Computed values

compound & symmetry & system & theory & result \\
\hline
Ge1 N8 Si5 & I-4 & substitutional Al impurity at the Si site (site 2 of 2), 1/10 substitution & revPBE & net μ$_{spin}$ per cell 1 Bohr magnetons; maximum spin magnetic moment on a single atom 0.101 Bohr magnetons \\
KNb4O5F & P4/mmm & C substituting for O (4-fold site), 1 in 15 & r2SCAN & substitution energy E$_{sub}$ 5.57 eV \\